DFT results

* WPtAg (space group P4/nmm), +2.4% biaxial strain in the (001) plane: GGA-PBEsol (remark: without LO-TO splitting) highest zone-center phonon frequency 215 cm-1
* TaPtS3Se (space group P3m1): r2SCAN+rVV10 lattice constant a 3.489 Å, lattice constant c 11.45 Å, density 7.580 g/cm³, mean distance to the nearest neighbour 2.449 Å
* MgCd3SeTe3 (space group P3m1): GGA-PBEsol elastic constant C13 29.30 GPa, elastic constant C33 68.48 GPa, elastic constant C44 10.85 GPa, Poisson's ratio (Hill average) 0.359, longitudinal speed of sound in a polycrystal 3.345 km/s, transverse speed of sound in a polycrystal 1.569 km/s
* BaRh2Ga3 (space group P6/mmm): GGA-PBEsol formation energy -0.53 eV/atom
* orthorhombic tridymite (SiO2) (space group C2221), -1% biaxial strain in the (100) plane: r2SCAN meta-GGA energy relative to the unstrained cell 0.879 meV/atom, mean in-plane stress, positive in tension -0.966 GPa
* dinickel germanide (space group P6_3/mmc), +0.5% biaxial strain in the (11-20) plane: HSE06 hybrid DFT (remark: without LO-TO splitting) highest zone-center phonon frequency 299 cm-1
* Pb4SnSe3Te2 (space group R3m): GGA-PBEsol formation energy -0.44 eV/atom
* Sc2TiInO (space group P4/mmm), on the lattice of Sc2TiAlO: PBEsol+DMFT largest lasting moment of a d shell in the paramagnet 0.474 μB, largest instantaneous moment of a d shell 1.684 μB, mass enhancement of the quasiparticles 1.339
* NaKO (space group R3m): PBEsol+D3(BJ) calculated smallest direct gap 1.651 eV
* ZrTaNb2Ge2 (space group P4mm): LAK (remark: doubtful: it includes the strain energy of another functional's geometry) formation energy -0.48 eV/atom
* Mo2AlC MAX phase (space group P63/mmc): HSE06 hybrid DFT calculated band gap 0.00 eV
* InGeTe (space group R-3m), on the lattice of InSnTe: rev-vdW-DF2 density of states within about 0.2 eV of the Fermi level 0.088 states/eV per atom
* Nb2WZn (space group P4/mmm): HSE06 hybrid DFT (remark: without LO-TO splitting) highest zone-center phonon frequency 233 cm-1
* CsNbO3 (space group P4mm): GGA-PBEsol lowest optical phonon at the zone centre (negative if imaginary) 88.64 cm⁻¹, mean electronic relative permittivity 4.322, mean lattice thermal conductivity at 300 K 3.479 W/(m K), lattice thermal conductivity across the c axis at 300 K 4.340 W/(m K), lattice thermal conductivity along the c axis at 300 K 1.756 W/(m K), mean lattice thermal conductivity at 300 K with a single isotope of each element 3.482 W/(m K)
* W3TiCN3 (space group P4mm): PET-OMAD-S (machine-learned potential) formation energy -0.50 eV/atom
* CuHg2AlSe4 (space group I-4): HSE06 hybrid DFT (remark: doubtful: it includes the strain energy of another functional's geometry) formation energy -0.56 eV/atom
* TaRuAl (space group Imma): HSE06 hybrid DFT calculated band gap 0.00 eV
* InFeB2O6 (space group R-3), -1% uniaxial strain along [11-20]: HSE06 hybrid DFT (remark: not the ground state) lowest optical phonon at the zone centre (negative if imaginary) 179.4 cm⁻¹
* La2RhGa (space group Amm2): GGA-PBEsol (remark: doubtful) lattice constant c 10.93 Å
* Ag2SnGeBr6 (space group R3), -3% uniaxial strain along [0001]: r2SCAN+SOC calculated band gap 2.82 eV
* SnZr2S2Se4 (space group C2): r2SCAN+D3(BJ) hole mass (harmonic mean over directions) 0.635 m_e
* HfZr5Al3N3 (space group Cm), on the lattice of HfZr5Ga3N3: HSEsol density of states within about 0.4 eV of the Fermi level 0.302 states/eV per atom
* Ti6Mo2CuNi3 (space group I4mm): PET-OMat-S (machine-learned potential) formation energy -0.26 eV/atom
* BaMgPdCd (space group R3m): MACE-MPA-0 (machine-learned potential) volume 29.1 Å³/atom